{"formula": "zinc-blende ZnSe", "case": "Ca on the Zn site (Ca_Zn)", "xc": "DFT-r2SCAN", "QTAIM charge of the Ca atom with the defect in the 0 charge state [e]": 1.46}
{"formula": "Hf0.5Zr0.5O2:Mg (Pca2₁, 6.25% cation-site substitution, 3.12% of O sites vacant for charge balance)", "case": "(001) film at +2% biaxial strain, one quasi-random Hf15Zr15Mg2O62 cell, uniform polarization reversal with oxygen crossing the cation planes, through Pbcm", "xc": "r2SCAN+rVV10", "average relative displacement of anions and cations on polarization reversal [Å]": 0.764, "effective charge per anion over the polarisation reversal path [e]": -2.04}
{"formula": "3C-GaP", "case": "interstitial Sb atom (Sb_i), in the lowest form on its migration path", "xc": "DFT-r2SCAN", "remark": "a rival form or path lies close; not checked against measurements", "relaxation volume in charge state -1 with the Fermi level at the valence band maximum [Å³]": 37.7, "Ω_rel for q = -1 with E_F at the conduction-band minimum [Å³]": 40.7}
{"formula": "alpha-Al2O3", "sg": "R-3c", "case": "interstitial Mo, charge +1, spin 1/2, about Ci symmetry, nucleus: Al with 6 O at 1.84 to 1.97 Å, 3.69 Å from the atom with the most spin, mean of 2 alike", "xc": "DD-PBE0 on HSE06 geometries", "remark": "the isotropic part lacks core polarization", "a_iso(²⁷Al) [MHz]": 8.41, "b(²⁷Al) = (A_∥ − A_iso)/2 [MHz]": 0.81}
{"formula": "cubic zinc-blende GaN with 25% of the cations substituted by Zn and 8.33% by Mo", "case": "stress-free, one quasi-random Ga32Zn12Mo4N48 cell", "xc": "DFT-r2SCAN", "remark": "the same calculation in HSE06 missed its lab check", "computed band-gap energy (counting any defect levels) [eV]": 0.6}
{"formula": "Al(C2H5)3Cl* → Al(C2H5)2Cl* + C2H5* on the Al/Cu-terminated θ-CuAl2(101) surface", "xc": "harmonic transition-state theory on rev-vdW-DF2", "remark": "this method missed its lab check on barriers; an earlier saddle may be higher; only an estimate, as no saddle converged", "log10 of the forward rate coefficient in s⁻¹ at 200 °C": 10.7, "log10 of the forward rate coefficient in s⁻¹ at 300 °C": 11.0, "log10 of the forward rate coefficient in s⁻¹ at 400 °C": 11.3, "base-10 logarithm of the per-site reverse rate constant in s⁻¹ at 300 °C and unit coverages": 3.7}
{"formula": "SiHI3* dissociation to SiHI2* + I* on the (100) face of Ni-terminated δ-Ni2Si, axes chosen so that b < a < c, carrying 15.3 Si per nm²", "case": "1.05 nm² cell", "xc": "harmonic transition-state theory on RPBE//rev-vdW-DF2", "base-10 logarithm of the per-site reverse rate constant in s⁻¹ at 300 °C and unit coverages": 2.0, "log10 of the reactive sticking probability at 300 °C": -10.8}
{"formula": "gaseous Ti(NMe2)(OH)", "case": "name: (dimethylamido)(hydroxo)titanium", "xc": "binary-encounter-Bethe (BEB) theory on G0W0 levels//ωB97X-D3(BJ)", "remark": "not checked against measurements", "peak electron-impact total ionization cross section (TICS) [Å²]": 15.6, "peak position of the electron-impact ionization cross section [eV]": 76}
{"formula": "wurtzite ZnO", "sg": "P63mc, #186", "case": "O-site vacancy adjacent to a Zn-site vacancy (V_O–V_Zn), net spin 1 μB at charge +1 and 0 μB at charge 0", "xc": "DFT-r2SCAN", "remark": "one charge would lose its carrier to a band; this method missed its lab check", "trap level E_t − E_v (0/1+) [eV]": -0.01, "trap depth E_c − E_t (0/1+) [eV]": 1.27}
{"formula": "HI adsorbed on the (0001) face of ruthenium after preadsorption of 1.9 C5H4CH3 groups per nm²", "case": "1.59 nm² cell", "xc": "r2SCAN+rVV10//rev-vdW-DF2", "remark": "the same calculation in rev-vdW-DF2 missed its lab check on clean surfaces; an adsorbed state may be short-lived; the clean surface's cell may differ in width", "change in E_ads with respect to the pristine surface (positive = less strongly bound) [eV]": -0.01}
{"formula": "amorphous In-Ga-Zn oxide (In:Ga:Zn = 5:1:3)", "case": "O atom (bonded to 2 In and 2 Zn; 3.24 Å from the defect) at an O vacancy holding one H (charge +1; as H on metal; the missing O was bonded to 1 In, 1 Ga and 1 Zn; nearest metals Ga at 1.7 Å, Zn at 1.8 Å, In at 2.3 Å, Zn at 3.4 Å and In at 3.5 Å)", "xc": "LAK on r2SCAN geometries", "remark": "such values missed their lab check; a learned potential made the glass", "¹⁷O NMR quadrupolar coupling parameter C_Q [MHz]": 3.62}
{"formula": "bare β-Ga2O3(010)", "case": "ordered monolayer of the sulfonic acid C12H26O3S (R-SO3H → RSO3* + H*, R = dodecyl, H* on a surface anion), 1.46 molecules per nm², 1 per cell", "xc": "rev-vdW-DF2", "remark": "this kind of calculation missed its lab check", "adlayer thickness from the outermost atom of the uncoated surface to that of the adsorbates, disregarding hydrogen [Å]": 6.7}
{"formula": "Pt(111) + 0.25 ML O (fcc hollow, 2×2 supercell)", "case": "reaction Pt(MeCp)Me3 → C9H15Pt* + H* (dissociative adsorption), 1.07 nm² cell", "xc": "rev-vdW-DF2//r2SCAN+rVV10", "remark": "not checked against measurements; its electronic state is in doubt", "E_ads of the unreacted molecule (negative = bound) [eV]": -1.06, "energy of reaction, from isolated reactants to product [eV]": -0.48, "reaction energy relative to the separated reactants, product at the best site found [eV]": -1.52}
{"formula": "amorphous Ga-Zn oxide (Ga:Zn = 2:1)", "case": "Ga atom (with a share of the trapped electrons; neighbours O at 1.91, 1.93 and 1.94 Å; nearest metal Ga at 2.65 Å; 1.49 Å from the defect) at an O vacancy (charge 0; the missing O was bonded to 2 Ga and 1 Zn; nearest metals Ga at 1.4 Å, Ga at 1.5 Å, Zn at 2.1 Å, Zn at 3.1 Å and Ga at 3.1 Å)", "xc": "HSE06 ΔSCF on r2SCAN geometries", "remark": "not checked against measurements; a learned potential made the glass", "Ga 2p core-level binding energy shift relative to the Ga average in the defect-free film [eV]": -0.05}
{"formula": "α-cristobalite SiO2(101) surface with 4.9 single silanol groups per nm²", "case": "Mn atom (in C5H5Mn; bonded to 5 C, and to 2 O of the surface) of the adsorbed product of the step O-H* + MnCp2 → O-Mn(C5H5)* + CpH, coverage 0.61 per nm²", "xc": "r2SCAN ΔSCF on r2SCAN+rVV10 geometries", "remark": "not checked against measurements; the product may have lower forms; about the mean of a spin-split line; less sure for a transition metal in a compound", "initial-state part of the Mn 2p3/2 shift (relative to Mn bonded to 8 C in gaseous Mn(MeCp)(CO)3) [eV]": -0.89}
{"formula": "rutile GeO2", "sg": "P42/mnm, #136", "case": "Rh on the Ge site (Rh_Ge), charge 0, spin 1/2, about D2h symmetry, nucleus: O with 2 Ge at 1.86 to 1.89 Å and 1 Rh at 1.95 Å, 1.95 Å from the atom with the most spin, mean of 4 alike", "xc": "r2SCAN on HSE06 geometries", "remark": "in a test radical the isotropic part was over 25% off the all-electron value", "¹⁷O Fermi contact term [MHz]": -5.32, "anisotropic ¹⁷O hyperfine coupling constant b (A∥ = a + 2b) [MHz]": -7.59}
{"formula": "vacant C site near the interface of SiO2 on 4H-SiC(1-100)", "case": "2.0 Å into the 4H-SiC from interface 1, at a site bonded to 4 Si", "xc": "DFT-HSE06", "remark": "one site in one model; the defect moves or rebonds away from this site", "net spin polarization N↑ − N↓ in charge state +2 [Bohr magnetons]": 0.00, "shortest Si–Si internuclear distance across the vacancy with defect charge q = +2 [Å]": 3.15}
{"formula": "the reaction SiIN(C(CH3)(NCH3))(CH3)* → SiN(C(CH3)(NCH3))(CH3)* + I* on Sc/Si-terminated ScSi(010) (axes c < a < b)", "xc": "harmonic transition-state theory on rev-vdW-DF2", "remark": "this method missed its lab check on barriers", "log10 of the forward rate coefficient in s⁻¹ at 200 °C": 12.2, "log10 of the forward rate coefficient in s⁻¹ at 300 °C": 12.3, "log10 of the forward rate coefficient in s⁻¹ at 400 °C": 12.3, "base-10 logarithm of the per-site reverse rate constant in s⁻¹ at 300 °C and unit coverages": 0.7}
{"formula": "amorphous mixed oxide of indium, gallium and zinc in the atomic proportions 1:1:2", "case": "O atom (bonded to 1 In and 2 Zn; 2.83 Å from the defect) at an O vacancy holding one H (charge +1; as H on metal; the missing O was bonded to 2 Ga and 1 Zn; nearest metals Ga at 1.7 Å, Zn at 2.1 Å, Ga at 2.4 Å, Zn at 3.5 Å and Zn at 3.6 Å)", "xc": "DFT-r2SCAN", "remark": "such values missed their lab check; a learned potential made the glass", "¹⁷O NMR quadrupolar coupling parameter C_Q [MHz]": 3.48, "η (EFG)": 0.47}
{"formula": "amorphous In-Ga-O with In:Ga = 1:2", "case": "O atom (bonded to 3 In and 1 Ga; 3.49 Å from the defect) at interstitial H (charge +1; as a hydroxyl; nearest metals Ga at 2.4 Å, In at 2.6 Å, In at 2.7 Å, In at 2.9 Å and Ga at 3.1 Å)", "xc": "DFT-r2SCAN", "remark": "such values missed their lab check; a learned potential made the glass", "¹⁷O NMR quadrupolar coupling parameter C_Q [MHz]": 1.38, "η (EFG)": 0.63}
{"formula": "rocksalt Al0.67Sc0.33N co-doped with 4.17% Zn on the cation sublattice and 4.17% O on the anion sublattice", "case": "stress-free, one quasi-random Al30Sc16Zn2N46O2 cell", "xc": "r2SCAN+rVV10", "ECN of Al": 5.8, "mean interatomic distance from Al to its bonded neighbors [Å]": 2.063, "ECN of Sc": 5.9, "mean interatomic distance from Sc to its bonded neighbors [Å]": 2.163, "ECN of Zn": 5.6, "mean interatomic distance from Zn to its bonded neighbors [Å]": 2.148}
{"formula": "AlN(0001) with 75% F coverage relative to the top-layer Al sites", "case": "surface Al atom (bonded to 3 N, and to C of the adsorbate; 1.8 Å below the adsorbate-free surface's top heavy atom) beside reacted GaMe3 (split into C2H6Ga (on Al and F) and CH3 (on Al)), coverage 1.00 per nm²", "xc": "r2SCAN+rVV10", "remark": "the slab has an unscreened polarization field; other products may be lower", "smallest bond length d(Al–N) [Å]": 1.85, "max. Al-N bond distance [Å]": 1.87, "Al(surface)-C(adsorbate) bond distance [Å]": 2.35}
{"formula": "bare GaN(10-10)", "case": "O atom (bonded to H and O, and to Ga of the surface) of intact adsorbed H2O2, coverage 1.01 per nm²", "xc": "PBEsol ΔSCF on r2SCAN+rVV10 geometries", "remark": "not checked against measurements; at best metastable, as a reacted form is lower; less sure, as electrons probably drifted into a level that the hole pulls down", "O 1s XPS chemical shift vs. O bonded to both H and O in the free H2O2 molecule [eV]": -1.33}
{"formula": "polar orthorhombic (Pca21) Hf0.5Zr0.5O2 with Gd on 12.5% of the cation sites, Si on 6.25% of the cation sites and compensating vacancies on 3.12% of the O sites", "case": "stress-free, one quasi-random Hf13Zr13Gd4Si2O62 cell, single domain, axis 1 the long one and 3 along the polarization as counted from fluorite", "xc": "r2SCAN+rVV10", "remark": "not checked against measurements; a more distorted form of the stress-free polar phase is lower", "C11 [GPa]": 316, "C22 [GPa]": 359, "C33 [GPa]": 346, "C23 [GPa]": 119, "C13 [GPa]": 104, "C12 [GPa]": 126}